Relaxed structures from a DFT study of perovskite SrZrO3 with 1 Mg for Zr and 1 O vacancy in 8 formula units; lowest arrangement found, stress-free

They can include metastable forms, forms that only their symmetry keeps from distorting, and reference structures, such as a clean host or a free molecule. Many lattices were held, and may come from another functional. Learned potentials proposed many of the starting structures, and made any amorphous part.

A crystal, started in the perovskite structure (1 Mg, 23 O, 8 Sr and 7 Zr atoms), loosely relaxed in PBEsol with the lattice free:
39
Lattice="8.1608 -0.0254 -0.0037 -0.0254 8.1674 -0.008 -0.0037 -0.008 8.1525" pbc="T T T"
O 5.807 5.856 0.003
Sr 0.064 7.949 0.019
Sr 4.195 4.009 0.054
O 6.471 0.007 1.747
O 4.088 1.729 1.687
O 2.345 4.076 1.758
O 8.126 5.753 1.787
Zr 2.044 2.026 2.01
Zr 6.127 2.073 2.018
Zr 6.101 6.12 2.029
Zr 2.017 6.159 2.031
O 1.649 0.018 2.287
O 0.008 2.417 2.34
O 4.066 6.458 2.265
O 5.746 4.093 2.39
Sr 4.067 0.032 4.049
Sr 8.019 0.133 3.973
O 5.936 1.628 4.061
O 2.419 2.068 4.098
Sr 3.933 4.348 4.105
Sr 8.041 4.278 4.09
O 1.839 5.916 4.086
O 6.398 6.415 4.057
O 0.059 2.148 5.754
O 5.857 4.066 5.752
O 4.055 6.487 5.853
Zr 6.129 2.018 6.107
Zr 2.1 2.204 6.136
Zr 6.102 6.145 6.106
Mg 2.06 5.989 6.151
O 4.065 1.619 6.368
O 2.368 4.061 6.426
O -0.004 5.943 6.353
O 6.4 0.008 6.497
O 1.698 1.698 8.094
O 6.341 2.503 8.133
Sr 0.127 4.123 8.127
O 2.166 6.518 8.136
Sr 4.158 7.988 8.113

A crystal, started in the perovskite structure (1 Mg, 23 O, 8 Sr and 7 Zr atoms), relaxed in PBEsol with the lattice free:
39
Lattice="8.1669 -0.0003 0.0263 -0.0002 8.1576 -0.0071 0.0263 -0.0071 8.1554" pbc="T T T"
Sr 4.257 4.154 0.023
Sr 0.081 4.168 0.173
O 2.358 4.079 1.662
O 6.542 0.016 1.765
O 4.12 1.672 1.795
O 4.121 6.509 1.82
Zr 2.069 2.036 2.022
Zr 6.162 2.069 2.03
Zr 6.145 6.131 2.022
Zr 2.07 6.154 2.01
O 0.017 5.778 2.223
O 0.042 2.466 2.267
O 5.719 4.098 2.296
O 1.796 0.027 2.418
Sr 4.062 8.141 3.847
Sr 8.017 8.102 3.98
O 5.945 1.641 4.073
O 2.374 2.24 4.113
O 2.291 5.904 4.072
O 5.935 6.489 4.054
Sr 0.169 4.24 4.155
Sr 4.134 4.205 4.201
O 6.321 4.061 5.701
O 0.089 1.577 5.858
O 0.037 6.453 5.86
Zr 6.178 2.013 6.111
Mg 2.044 5.978 6.146
Zr 6.157 6.145 6.107
Zr 2.028 2.213 6.155
O 4.099 5.957 6.311
O 4.087 2.151 6.373
O 1.681 4.06 6.396
O 5.968 0.008 6.566
Sr 8.156 8.071 7.987
O 1.883 1.571 8.112
O 6.429 2.452 8.145
O 1.906 6.517 8.13
Sr 4.015 8.098 8.093
O 6.376 5.74 8.155

A crystal, started in the perovskite structure (1 Mg, 23 O, 8 Sr and 7 Zr atoms), relaxed in r2SCAN+rVV10 with the lattice free:
39
Lattice="8.186 0.0015 0.0161 0.0015 8.1704 -0.0046 0.016 -0.0046 8.173" pbc="T T T"
Sr 4.245 4.165 0.01
Sr 0.085 4.18 0.146
O 2.364 4.086 1.689
O 6.542 0.017 1.759
O 4.125 1.687 1.791
O 4.126 6.508 1.839
Zr 2.07 2.039 2.024
Zr 6.17 2.074 2.029
Zr 6.155 6.141 2.022
Zr 2.07 6.166 2.011
O 0.014 5.79 2.21
O 0.038 2.461 2.277
O 5.739 4.105 2.307
O 1.781 0.027 2.386
Sr 4.064 8.145 3.89
Sr 8.048 8.117 3.985
O 5.952 1.65 4.078
O 2.38 2.213 4.12
O 2.27 5.947 4.085
O 5.967 6.497 4.058
Sr 0.147 4.246 4.16
Sr 4.123 4.217 4.195
O 6.316 4.073 5.719
O 0.084 1.606 5.868
O 0.038 6.446 5.896
Zr 6.186 2.019 6.119
Zr 6.167 6.161 6.116
Zr 2.032 2.213 6.163
Mg 2.043 5.994 6.154
O 4.094 6.014 6.295
O 4.09 2.125 6.385
O 1.731 4.073 6.395
O 5.996 0.012 6.57
Sr 8.176 8.088 8.018
O 1.871 1.596 8.126
O 1.914 6.508 8.139
Sr 4.032 8.111 8.11
O 6.434 2.457 8.156
O 6.359 5.753 8.167

A crystal, started in the perovskite structure (1 Mg, 23 O, 8 Sr and 7 Zr atoms), relaxed in LDA with the lattice free:
39
Lattice="8.0964 0.0004 0.0273 0.0004 8.0825 -0.0082 0.0273 -0.0082 8.0837" pbc="T T T"
Sr 4.228 4.111 0.023
Sr 0.094 4.132 0.178
O 2.347 4.043 1.636
O 6.505 0.017 1.745
O 4.084 1.643 1.766
O 4.085 6.469 1.796
Zr 2.051 2.019 2.003
Zr 6.109 2.05 2.012
Zr 2.053 6.097 1.991
Zr 6.09 6.074 2.005
O 0.018 5.714 2.215
O 0.042 2.462 2.262
O 5.645 4.061 2.278
O 1.771 0.027 2.406
Sr 4.013 8.065 3.81
Sr 7.941 8.024 3.938
O 5.882 1.611 4.038
O 2.282 5.85 4.042
O 5.872 6.443 4.019
O 2.375 2.223 4.076
Sr 0.182 4.203 4.13
Sr 4.101 4.163 4.177
O 6.268 4.024 5.633
O 0.09 1.551 5.794
O 0.044 6.394 5.798
Zr 6.129 1.994 6.057
Zr 2.012 2.188 6.1
Mg 2.028 5.926 6.091
Zr 6.106 6.087 6.053
O 4.055 2.135 6.335
O 1.662 4.027 6.337
O 4.059 5.898 6.265
O 5.918 0.007 6.528
Sr 8.084 7.994 7.909
O 1.857 1.546 8.041
Sr 3.969 8.021 8.009
O 6.39 2.445 8.073
O 6.333 5.672 8.082
O 1.884 6.458 8.052
